crystal	system	method	remark	result
O_i in a-In-Ga-Zn-O (In:Ga:Zn = 4:2:3)	at a site where it rests at charge 0 as a peroxide ion, with O bonded to Ga at 1.96 Å, Zn at 2.07 Å, and O bonded to Zn at 2.19 Å, In at 2.29 Å, In at 2.37 Å	HSE06	a learned potential made the glass; not checked against measurements, and a related check on crystals missed; the RPA puts such levels lower in energy; one site in one model	transition level below conduction band (0/-2) 0.44 eV
N-site Ti substitutional in a freestanding hexagonal BN sheet	-	dielectric-dependent range-separated hybrid r²SCAN	the same atoms are lower as another defect; the conduction band edge is a weakly bound state; such values missed their lab check	transition level below conduction band (+2/+1) 7.03 eV; transition level below conduction band (+1/0) 4.57 eV; transition level below conduction band (0/-1) 2.05 eV
interstitial H in amorphous InGaZnO4 (cooled at 270 K/ps)	mean over samples	HSE06	a learned potential made the glass; not checked against measurements; the RPA puts such levels lower in energy	transition level below conduction band (+1/-1, between each charge's most stable site, counting only the hydride at -1) -0.83 eV
O-site vacancy in amorphous quaternary In–Ga–Zn–O, In:Ga:Zn = 2:3:1	structure 7, 174 atoms per cell	HISS	a learned potential made the glass; not checked against measurements	transition level below conduction band (+2/0, between each charge's most stable site) -0.01 eV
O-site vacancy in amorphous quaternary In–Ga–Zn–O, In:Ga:Zn = 2:1:1	site-averaged	DD-PBE0	a learned potential made the glass; not checked against measurements; some of its traps are shallow in r2SCAN, and may ionise in a larger cell	transition level below conduction band (+2/0) 0.10 eV; transition level below conduction band (+2/0, after any downhill hop at each charge) -0.07 eV; transition level below conduction band (+2/0, with both charges kept at one site) 0.35 eV
N on O's site in amorphous In-Zn oxide (In:Zn = 1:2)	mean over sites	DD-PBE0	a learned potential made the glass; not checked against measurements, and a related check on crystals missed; a single hole may be bound too weakly	transition level below conduction band (+1/0) 0.68 eV; transition level below conduction band (0/-1) 0.91 eV; transition level above valence band (+1/0) 2.07 eV; transition level above valence band (0/-1) 1.83 eV
interstitial O₂ molecule in amorphous In-Ga-Zn oxide (In:Ga:Zn = 1:3:2)	site: beside a void, form at q = 0: triplet O₂, metal bonds: none on either O	r2SCAN	a learned potential made the glass; not checked against measurements, and a related check on crystals missed; one site in one model	transition level below conduction band (0/-2) 0.22 eV; transition level below conduction band (0/-1) 0.35 eV; transition level below conduction band (-1/-2) 0.09 eV
one H sitting in an O vacancy of amorphous Ga-Zn oxide having Ga:Zn = 1:5	averaged over 6 sites with Ga1Zn3 surroundings	HSE06	a learned potential made the glass; not checked against measurements; the RPA puts such levels lower in energy; some of its traps are shallow in r2SCAN, and may ionise in a larger cell	transition level below conduction band (+1/-1) -0.56 eV; transition level below conduction band (+1/-1, after any downhill hop at each charge) -0.61 eV